[r2SCAN] MgCuIn4 (I4/mcm), Li substituting for Mg, 1 in 4: substitution energy = -0.5 eV
[PET-OMat-S (machine-learned potential)] AuCu I, Sn_Au, 1/16 substitution: substitution energy = 0.2 eV
[vdW-DF2] ordered Sn0.5Ge0.5S0.25Se1.75 (Pm), B_Ge (next to 2 S and 4 Se), 1/4 substitution: substitution energy = -0.7 eV
[BEEF-vdW] A15 Ta3Au (Pm-3n), Mn_Au, 1/8 substitution (remark: doubtful: it includes the strain energy of another functional's geometry): substitution energy = -0.7 eV
[r2SCAN+rVV10] InGaAl3N5 (Cm), Zn substituting for Al (site 2 of 3), 1 in 9: substitution energy = 4.5 eV
[r2SCAN] Ba2SrTeO6 (R-3), Na_Ba, 1/8 substitution: substitution energy = 5.2 eV
[r2SCAN+rVV10] Y4C5 (Pbam), P substituting for C (site 1 of 3), 1 in 20: substitution energy = -1.8 eV
[PET-OMat-S (machine-learned potential)] Rh3NiZn4 (P4/mmm), Au_Ni, 1/4 substitution: substitution energy = 0.0 eV
[HSE06] Ba2LaNbO6 (C2/m), Sb substituting for Nb, 1 in 4 (remark: doubtful: it includes the strain energy of another functional's geometry): substitution energy = 4.4 eV
[PBEsol] SnGe4Si7 (Cm), Al substituting for Ge (site 3 of 4), 1 in 12 (remark: doubtful): substitution energy = 0.5 eV
[HSE06] Ba2VS4 (P2_1/m), Cr_V, 1/4 substitution: substitution energy = 1.5 eV
[PBEsol] IrPt2Al3 (Fmmm), Ge_Al (next to 4 Al, 2 Ir and 6 Pt), 1/12 substitution: substitution energy = 1.9 eV